Simulation summary

Within r²SCAN with HSE06 band edges, an O monovacancy in cubic W2HfO8 (under growth conditions most conducive to the defect, on the 4a site at (0.48, 0.48, 0.48)) (remark: further charges may be stable) is found to have an E_form (E_F at midgap) of 0.24 eV.
An O dopant on a Sb site in AlPd2Ti2Sb (space group I-42d) (Δμ at the growth limit of lowest defect ΔH_f) was studied in r²SCAN with HSE06 band edges (remark: further charges may be stable), where its E_form (E_F at midgap) equals 5.44 eV.